Computed values

r²SCAN+rVV10 gives Cs₂Cd₃SiAs₄ (#21) a formation energy per atom of -0.42 eV/atom.

r2SCAN meta-GGA gives NiPdCu (#107) a formation energy per atom of 0.03 eV/atom.

r²SCAN+U predicts that Cs3UBr6 (P21/c) has a formation energy per atom of -1.98 eV/atom.

r²SCAN+rVV10 predicts that C₃₀H₃₀N₂O₁₆Y₂ (#2) has a formation energy per atom of -0.66 eV/atom.